First-principles data

Q: What does PBEsol on HSE06 geometries give for N on O's site next to N on O's site in monoclinic ZrO2 (P21/c) (charge +2, spin 1, on the O site with 3 Zr at a mean 2.09 Å and the O site with 3 Zr at a mean 2.09 Å, about C1 symmetry, nucleus: Zr with 6 O at 2.03 to 2.31 Å and 1 N at 2.35 Å, 3.13 Å from the atom with the most spin) (remark: the ground state is unsure)?
A: The quadrupolar coupling constant of ⁹¹Zr is -29.3 MHz and the Voronoi spin population of the atom is 0.062 electrons.

Task: estimate the DD-PBE0 on HSE06 geometries result for a tungsten–gallium defect pair (W(Hf)–Ga(Hf)) in HfZrO4 (hafnium zirconate) (Pc) (polar orthorhombic phase, Hf and Zr in alternate (001) planes, charge -1, spin 1, about C1 symmetry, nucleus: Zr with 7 O at 2.08 to 2.29 Å, 3.38 Å from the atom with the most spin) (remark: not checked against measurements).
Answer: quadrupolar coupling constant of ⁹¹Zr 26.9 MHz